TPSS gives ZrGe3O8 (space group P2/m) a computed minimum direct band gap of 1.714 eV. LDA (VWN) gives AlYO3 (space group I4/mcm) (remark: doubtful: it includes the strain energy of another functional's geometry) a relative energy vs. the R-3c polymorph of 17.53 meV/atom. SevenNet-l3i5+D3(BJ) (machine-learned potential) predicts that NiPtTi2Ge2 (space group P-4m2) (remark: without LO-TO splitting) has a highest-frequency Γ mode without LO–TO splitting of 291 cm^-1. r2SCAN gives Al11Nb2Ti3 (space group P4mm) an electronic DOS in a window of about ±0.4 eV centered on the Fermi energy of 0.365 states/eV per atom.